{"formula": "Ba5SeS3Te", "sg": "Cm", "xc": "LDA", "remark": "doubtful: it includes the strain energy of another functional's geometry", "formation energy referenced to the I4/m phases of Ba5Se4Te and Ba5S4Te [meV per atom]": 2.977}